Calculated properties

Formula, Symmetry, Case, Method, Remark, Quadrupole coupling constant of ⁶⁷Zn [MHz], ∫(ρ↑ − ρ↓) dV over the atom's Voronoi cell [electrons]
α-Al₂O₃, R3̄c, "Ge-Zn pair (Ge_Al–Zn_Al), charge -1, spin 1/2, about C3 symmetry, nucleus: Zn with 6 O at 1.93 to 2.22 Å, part of the defect, 2.8 Å from the atom with the most spin", r2SCAN on HSE06 geometries, this charge is never the stable one, 20.6, -0.001
B4 ZnO, -, "Mg-Sn pair (Mg_Zn–Sn_Zn), charge +1, spin 1/2, about Cs symmetry, nucleus: Zn with 4 O at 1.94 to 2.04 Å, 3.31 Å from the atom with the most spin, mean of 2 alike", PBEsol on HSE06 geometries, probably depends on the cell's size, 14.2, 0.010